Calculated properties

According to SevenNet-0 (machine-learned potential), Al₂BiLaO₆ in I-42m (remark: doubtful: the cell and its end members may not have kept one structure) has a LaAlO₃–BiAlO₃ mixing energy (I4/mcm endmembers as reference) of 7.244 meV/atom.